Calculated properties

We ran MACE-MPA-0 (machine-learned potential) on ordered CdS<sub>0.25</sub>Se<sub>0.25</sub>Te<sub>0.5</sub> in #6 (4 GPa) and found that its min. optical phonon freq. at Γ (imag. as negative) is 15.20 cm⁻¹.
When VTa<sub>2</sub>NbN<sub>4</sub> in #156 (3 GPa) is calculated with PET-OMAD-S (machine-learned potential), the cell volume per atom is 12.1 A^3/atom.
When ZrPt3Se8 in C2/m is calculated with DFT (PBE), the density of states N(E) averaged over approximately E<sub>F</sub> ± 0.4 eV is 0.251 states/eV per atom.
We ran DFT (PBE) on LaSc2S4I in P4/mmm (on the lattice of LaSc2S4Br) and found that its calculated lowest direct band-gap energy E<sub>dir</sub> is 0.618 eV.
When ordered Cd<sub>0.2</sub>Zn<sub>0.8</sub>Te in #119 ((001)-plane biaxial strain: +0.5%) is calculated with MACE-MPA-0 (machine-learned potential), the strain energy per atom is 0.236 meV atom⁻¹ and the average in-plane stress (tensile positive) is 0.240 GPa.
When Y2NiCoO6 in P-6m2 is calculated with MACE-MPA-0 (machine-learned potential) (remark: not the ground state), the cell volume per atom is 12.7 A^3/atom.
When MnFe in #123 is calculated with MACE-MPA-0 (machine-learned potential) (remark: without LO-TO splitting), the ω<sub>max</sub>(Γ) is 136 cm⁻¹.
When TiS<sub>2</sub> in #164 ((0001)-plane biaxial strain: +1.5%) is calculated with DFT (LDA) (remark: without LO-TO splitting), the ω<sub>max</sub>(Γ) is 372 cm⁻¹.
We ran HSE06@PBE on Ba<sub>2</sub>GaTaO<sub>6</sub> in #225 and found that its calculated lowest direct band-gap energy E<sub>dir</sub> is 5.802 eV.
When HfSiC2 in P3m1 is calculated with PET-OMat-S (machine-learned potential), the min. optical phonon freq. at Γ (imag. as negative) is 150.9 cm⁻¹.
We ran HSE06@PBE on Na<sub>4</sub>TeO<sub>5</sub> in #2 (12 GPa) and found that its calculated lowest direct band-gap energy E<sub>dir</sub> is 4.408 eV.
When ordered ZnS<sub>0.4</sub>Se<sub>0.4</sub>Te<sub>0.2</sub> in #119 (+3% [001] uniaxial strain) is calculated with PET-MAD-S 1.6 (machine-learned potential), the cell volume per atom is 22.7 A^3/atom.